formula & space group & system & functional & remark & result \\
\hline
LiLaBi2O7 & #119 & - & DFT (r2SCAN) & doubtful & electronic density of states near the Fermi level (within about 0.4 eV) 0.078 states/eV per atom \\
CsLiZnF4 & P4/mmm & at 2 GPa & HSE06@PBE & - & computed smallest direct gap 7.627 eV \\
FeCo2Ni & P4/mmm & - & EAM (force field) & - & atomic volume 11.2 A^3/atom \\
Mn2SeTe & R3m & - & DFT-PBE & not the ground state & atomic volume 29.0 A^3/atom \\